Computed values

When an isolated pair of neutral Zr and Mo atoms (lowest electronic state found, head-on collision, by centre-of-mass energy) is calculated with scalar-relativistic ωB97M-V (remark: not checked against measurements), the r_min(E = 1000 eV) is 0.661 Å and the r_min(E = 3000 eV) is 0.4703 Å. When the Cu–Bi pair (neutral atoms, isolated) (lowest state found, impact parameter b = 0, vs. E_cm) is calculated with scalar-relativistic Hartree-Fock (remark: not checked against measurements; lacks spin-orbit coupling, which matters here), the r_min(E = 1 eV) is 2.145 Å, the r_min(E = 3 eV) is 1.952 Å, the r_min(E = 10 eV) is 1.688 Å, the r_min(E = 30 eV) is 1.432 Å and the r_min(E = 100 eV) is 1.156 Å.